Computed values

Crystal, Space group, Functional, Remark, Energy of mixing from SnBi2Sb and SnBi2As in the R-3m structure [meV/atom]
monoclinic Bi6Sn3SbAs2, "C2/m, #12", optPBE-vdW, doubtful: the cell and its end members may not have kept one structure, 3.255